DFT results

According to G₀W₀@HSE06, NiN2O2F4 (space group P-1, No. 2) (start: HSE06) has a band gap by G0W0 from HSE06 of 3.96 eV, a least direct gap within one spin by G0W0 from HSE06 of 3.96 eV, a splitting of the conduction edge between the spins by G0W0 from HSE06 of 0.00 eV and a splitting of the valence edge between the spins by G0W0 from HSE06 of 0.00 eV.

At the G₀W₀@HSE06 level, FeVO3 (space group R32, No. 155) (start: HSE06) shows a band gap by G0W0 from HSE06 of 1.43 eV, a least direct gap within one spin by G0W0 from HSE06 of 1.61 eV, a splitting of the conduction edge between the spins by G0W0 from HSE06 of 1.68 eV and a splitting of the valence edge between the spins by G0W0 from HSE06 of 1.86 eV.